{"compound": "MgYAl4", "space_group": "#164", "method": "r²SCAN", "lattice constant a [Å]": 5.518, "lattice constant c [Å]": 8.748}